Calculated properties

According to r²SCAN+U+rVV10, triclinic (NH4)2Co(H2P2O7)2·2H2O (P-1) has a ⟨q_Bader⟩(N) of -1.18 e, a ⟨q_Bader⟩(H) of 0.58 e, a ⟨q_Bader⟩(Co) of 1.50 e, a ⟨q_Bader⟩(P) of 3.87 e and a ⟨q_Bader⟩(O) of -1.50 e.